DFT results

GGA-PBEsol run on Ba₃Si₆N₂O₁₂ (space group No. 147), -2% uniaxial strain along [1-100] finished: average volume per atom = 14 A^3/atom
GGA-PBEsol run on Ti5Si3C (space group P63/mcm), +1.5% biaxial strain in the (0001) plane finished: average volume per atom = 14 A^3/atom